Computed values

We ran r2SCAN+rVV10 on Sr-site-substituted SrTiO3 in the perovskite structure (3 Ba per 4 f.u.) (lowest arrangement found, (110) film at +2% biaxial strain, space group Pm, pseudocubic axes a ≤ b) (remark: not checked against measurements; for one orientation of the dopants; omits the quantum motion that keeps real SrTiO3 non-polar; includes local shifts around the defects) and found that its avg. Ti polar shift ∥ a is 0.111 Å, its mean polar displacement Δ_Ti along b is 0.111 Å and its average Ti polar off-centering along c is 0.147 Å.
We ran r2SCAN+rVV10 on perovskite SrTiO3 ((110) film clamped to the lattice of SrVO3, space group Imm2, pseudocubic axes a ≤ b) (remark: not checked against measurements; functionals disagree on whether it's polar; omits the quantum motion that keeps real SrTiO3 non-polar) and found that its avg. Ti polar shift ∥ a is 0.015 Å, its mean polar displacement Δ_Ti along b is 0.015 Å and its average Ti polar off-centering along c is 0.000 Å.
We ran DFT (PBEsol) on perovskite SrTiO3 with 1 La for Sr and 1 Al for Ti in 4 formula units (lowest arrangement found, (001) film at -1% biaxial strain, space group P2, pseudocubic axes a ≤ b) (remark: not checked against measurements; for one orientation of the dopants; omits the quantum motion that keeps real SrTiO3 non-polar; includes local shifts around the defects) and found that its avg. Ti polar shift ∥ a is 0.000 Å, its mean polar displacement Δ_Ti along b is 0.000 Å, its average Ti polar off-centering along c is 0.004 Å and its P_ion (formal charges) is 0.6 μC cm⁻².
When CaTiO3 perovskite with 2 Ta on Ti sites and 1 calcium vacancy per 8 f.u. (lowest arrangement found, stress-free, space group P1, pseudocubic axes a ≤ b ≤ c) is calculated with DFT (PBEsol) (remark: not checked against measurements; includes local shifts around the defects), the avg. Ti polar shift ∥ a is 0.023 Å, the mean polar displacement Δ_Ti along b is 0.018 Å and the average Ti polar off-centering along c is 0.090 Å.
We ran r2SCAN+rVV10 on rutile-phase TiO2 containing 2 La and 1 W in place of Ti atoms per 8 formula units (lowest arrangement found, stress-free, space group P1, the ideal rutile cell's axes a ≤ b) (remark: not checked against measurements; the rutile cell is partly reconstructed; undoped rutile TiO2 comes out much too soft; includes local shifts around the defects) and found that its avg. Ti polar shift ∥ a is 0.055 Å, its mean polar displacement Δ_Ti along b is 0.074 Å, its average Ti polar off-centering along c is 0.239 Å and its P_ion (formal charges) is 31.3 μC cm⁻².
When Hf-doped rutile TiO2 (1 Hf replacing Ti in 8 formula units) ((110) film at +2% biaxial strain, space group Cm, the ideal rutile cell's axes a ≤ b) is calculated with DFT-LDA (remark: not checked against measurements; functionals disagree on whether it's polar; for one orientation of the dopants; its symmetry isn't settled; undoped rutile TiO2 comes out much too soft; includes local shifts around the defects), the avg. Ti polar shift ∥ a is 0.004 Å, the mean polar displacement Δ_Ti along b is 0.004 Å and the average Ti polar off-centering along c is 0.011 Å.
We ran DFT-LDA on Ruddlesden-Popper Ca3Ti2O7 (stress-free, space group Cmc21, the ideal Ruddlesden-Popper cell's axes a ≤ b) (remark: not checked against measurements) and found that its avg. Ti polar shift ∥ a is 0.041 Å, its mean polar displacement Δ_Ti along b is 0.041 Å and its average Ti polar off-centering along c is 0.000 Å.
When rutile TiO2 with 2 Y for Ti and 1 O vacancy in 8 formula units (lowest arrangement found, (001) film at +2% biaxial strain, space group Imm2, the ideal rutile cell's axes a ≤ b) is calculated with DFT (PBEsol) (remark: not checked against measurements; undoped rutile TiO2 comes out much too soft; includes local shifts around the defects), the avg. Ti polar shift ∥ a is 0.081 Å, the mean polar displacement Δ_Ti along b is 0.081 Å, the average Ti polar off-centering along c is 0.000 Å and the P_ion (formal charges) is 7.8 μC cm⁻².
When perovskite-structured SrTiO3 ((110) film at -1% biaxial strain, space group Imm2, pseudocubic axes a ≤ b) is calculated with r2SCAN+rVV10 (remark: not checked against measurements; functionals disagree on whether it's polar; omits the quantum motion that keeps real SrTiO3 non-polar), the avg. Ti polar shift ∥ a is 0.018 Å, the mean polar displacement Δ_Ti along b is 0.018 Å and the average Ti polar off-centering along c is 0.000 Å.
When F-doped, Ti-deficient anatase TiO2 (4 F_O + 1 V_Ti in 8 f.u.) (lowest arrangement found, stress-free, space group P2, the ideal anatase cell's axes a ≤ b) is calculated with r2SCAN+rVV10 (remark: not checked against measurements; includes local shifts around the defects), the avg. Ti polar shift ∥ a is 0.011 Å, the mean polar displacement Δ_Ti along b is 0.011 Å, the average Ti polar off-centering along c is 0.000 Å and the P_ion (formal charges) is 2.9 μC cm⁻².
When Ruddlesden-Popper Sr3Ti2O7 with 1 La for Sr and 1 Na for Sr in 2 formula units (lowest arrangement found, stress-free, space group P1, the ideal Ruddlesden-Popper cell's axes a ≤ b) is calculated with DFT-LDA (remark: not checked against measurements; includes local shifts around the defects), the avg. Ti polar shift ∥ a is 0.004 Å, the mean polar displacement Δ_Ti along b is 0.009 Å and the average Ti polar off-centering along c is 0.057 Å.
We ran r2SCAN+rVV10 on a SrTiO3-based perovskite alloy with 4 La on the Sr sublattice and 4 Sc on the Ti sublattice per 8 formula units (one quasi-random cell, stress-free, space group P1, pseudocubic axes a ≤ b ≤ c) (remark: not checked against measurements; omits the quantum motion that keeps real SrTiO3 non-polar; includes local shifts around the defects) and found that its avg. Ti polar shift ∥ a is 0.044 Å, its mean polar displacement Δ_Ti along b is 0.034 Å and its average Ti polar off-centering along c is 0.060 Å.
When rutile-phase TiO2 containing 1 Nd and 1 Ta in place of Ti atoms per 8 formula units (lowest arrangement found, stress-free, space group P1, the ideal rutile cell's axes a ≤ b) is calculated with DFT-LDA (remark: not checked against measurements; functionals give different forms of the rutile cell; undoped rutile TiO2 comes out much too soft; includes local shifts around the defects), the avg. Ti polar shift ∥ a is 0.079 Å, the mean polar displacement Δ_Ti along b is 0.024 Å and the average Ti polar off-centering along c is 0.015 Å.
We ran DFT-LDA on rutile-phase TiO2 containing 1 Al and 1 Sb in place of Ti atoms per 8 formula units (lowest arrangement found, stress-free, space group Imm2, the ideal rutile cell's axes a ≤ b) (remark: not checked against measurements; functionals disagree on whether it's polar; undoped rutile TiO2 comes out much too soft; includes local shifts around the defects) and found that its avg. Ti polar shift ∥ a is 0.000 Å, its mean polar displacement Δ_Ti along b is 0.000 Å, its average Ti polar off-centering along c is 0.044 Å and its P_ion (formal charges) is 5.8 μC cm⁻².
We ran DFT (PBEsol) on Be-doped, O-deficient anatase TiO2 (1 Be_Ti + 1 V_O in 16 f.u.) (lowest arrangement found, stress-free, space group P1, the ideal anatase cell's axes a ≤ b) (remark: not checked against measurements; includes local shifts around the defects) and found that its avg. Ti polar shift ∥ a is 0.007 Å, its mean polar displacement Δ_Ti along b is 0.042 Å and its average Ti polar off-centering along c is 0.032 Å.
When a (110) superlattice of perovskite SrTiO3 and SrHfO3 (1 and 1 cation planes in turn, stress-free, space group P21, pseudocubic axes a ≤ b) is calculated with DFT (PBEsol) (remark: not checked against measurements; omits the quantum motion that keeps real SrTiO3 non-polar), the avg. Ti polar shift ∥ a is 0.000 Å, the mean polar displacement Δ_Ti along b is 0.000 Å and the average Ti polar off-centering along c is 0.190 Å.